Calculated properties

crystal	symmetry	system	theory	remark	result
PtFe₃	-	(111) film, approx. thickness 8 Å, Pd instead of the outermost Pt	r2SCAN	-	average DOS within approximately ±0.2 eV of the Fermi level 1.079 states/eV per atom; largest on-site spin moment 3.132 μ_B
(112̄0) SnGe surface	R3̄m	H-terminated 6.6 Å slab	r2SCAN	doubtful: it includes the strain energy of another functional's geometry	excess energy per unit surface area vs. the bulk and free H₂ molecules 0.272 J m-2
InGaS₂	R3m	-	HSE06@PBE	-	calculated lowest direct band-gap energy E_dir 1.570 eV
(111) silicon surface	-	H-terminated 18.9 Å slab	PBE	-	excess energy per unit surface area vs. the bulk and free H₂ molecules 0.120 J m-2
iridium	-	(111) film, approx. thickness 11 Å, Pd instead of the outermost Ir	RPBE	-	electron work function 4.87 eV
Zn₂GaAl₃O₈	R3̄m	neutral Zn vacancy, 28 atoms per supercell, pure elements as reference	PBEsol	-	ΔEf 6.50 eV
Na6AsPSe8	P-4	-	PBEsol	-	calculated maximum gap around the Fermi energy 0.592 eV; calculated gap between the highest occupied and lowest unoccupied levels 0.588 eV
tin(IV) sulfide	Fd3̄m	Al substitutional on Sn, 12.5% Al doping	PBEsol	-	cell parameter a 10.25 angstrom; average of the 6 shortest interatomic distances from the doping site 2.441 angstrom; relative change in mean atomic volume -2.839 %
CrFeSb2	P-3m1	-	PET-OMat-S (machine-learned potential)	-	average volume per atom 18.8 Å³ per atom
(101) bismuth oxytelluride surface	I4/mmm	film 3.8 angstroms in thickness	PBE	-	nearest-neighbor distance averaged over all atoms 2.326 angstrom; film thickness (nucleus to nucleus) 1.947 angstrom; shortest interatomic distance d_min 2.124 angstrom
Rb₄FeSbCl₁₂	P4/mmm	neutral native Sb interstitial, cell size N_atoms = 36	PBE	-	largest host-atom relaxation distance 0.767 angstrom
(112̄0) In₄NAs₃ surface	R3m	film 6.1 angstroms in thickness	LDA	-	electron affinity (EA) 4.70 eV
CuPt-ordered InGaSb₂	-	neutral Ga-on-Sb antisite defect (next to 1 Ga and 3 In), cell size N_atoms = 28	PBE	-	calculated gap between the highest occupied and lowest unoccupied levels 0.000 eV
Ni3Sn2Bi2	C2/m	(001) surface, 10.5 Å film	PBEsol	-	calculated VBM–CBM gap 0.00 eV
Ba₂SeSO₆	Pm	-	PBEsol	-	mean nearest-neighbour (NN) distance of sulfur for a coordination number of 3 1.543 angstrom; mean nearest-neighbour (NN) distance of selenium for a coordination number of 3 1.719 angstrom
SnSiC2	P-4m2	-	GW (G0W0 from PBE)	-	calculated VBM–CBM gap 1.55 eV
LaYNb2O8	C2	Mo substituting for Nb (site 2 of 2), 1 in 4	vdW-DF-cx	doubtful: it includes the strain energy of another functional's geometry	substitutional energy 3.23 eV
silver tantalate	R3̄c	Mo substitutional on Ta, 1 out of 8	SCAN	doubtful: it includes the strain energy of another functional's geometry	substitutional energy 3.97 eV
(110) alpha-ytterbium dihydride surface	-	film 4.4 angstroms in thickness	MACE-MPA-0+D3(BJ) (machine-learned potential)	-	surface energy per unit area 1.28 J m-2
Ta2VC3	Immm	(010) surface, 8.7 Å film	PBEsol	-	nearest-neighbor distance averaged over all atoms 2.076 angstrom; film thickness (nucleus to nucleus) 6.663 angstrom; shortest interatomic distance d_min 1.961 angstrom
hcp gold	P6₃/mmc	-	revPBE+D3(BJ)	doubtful	average DOS within approximately ±0.2 eV of the Fermi level 0.305 states/eV per atom
In2AlNAs2	Imm2	neutral N vacancy, 30-atom cell, from the pure elements	PET-OMAD-S (machine-learned potential)	-	ΔEf 0.41 eV
(001) orthorhombic lanthanum scandate surface	-	film 8.5 angstroms in thickness	PBE	-	ionization potential 5.62 eV
lithium gallium sulfide	P3m1	-	PBEsol	-	heat of formation -0.91 eV/atom
Ti₂Cl₃Br₃	R3	sheet, 1 monolayer	PBE+D3(BJ)	-	average DOS within approximately ±0.2 eV of the Fermi level 0.744 states/eV per atom; spin polarisation of the electronic states near the Fermi level 100 %; largest on-site spin moment 0.772 μ_B
Ti₂CTe₂	I4/mmm	sheet, 3-layer slab	rVV10	-	cleavage energy 0.47 J m-2
(112̄0) NiFe surface	P6̄m2	film 8.6 angstroms in thickness	PBE	-	average DOS within approximately ±0.2 eV of the Fermi level 0.870 states/eV per atom; largest on-site spin moment 3.062 μ_B
TaMoN	P4/nmm	(100) surface, 6.2 Å film	PBE	-	nearest-neighbor distance averaged over all atoms 2.101 angstrom; film thickness (nucleus to nucleus) 4.653 angstrom; shortest interatomic distance d_min 2.009 angstrom
WGe2	I4/mmm	neutral W vacancy, 48-atom cell, W-rich	r2SCAN	-	ΔEf 1.24 eV
GaAl₄As₃Sb₂	Cm	Sn substitutional on Sb (site 1 of 2), 1 out of 6	MACE-MPA-0 (machine-learned potential)	-	substitutional energy 0.83 eV
ZrSSe	P6₃mc	sheet, 4-layer slab	PBE+D3(BJ)	-	cleavage energy 0.44 J m-2
(100) TiVO₄ surface	Pmn2₁	film 7.4 angstroms in thickness	PBE+U	doubtful: the result may owe much to the strain of another method's geometry	electron affinity (EA) 4.51 eV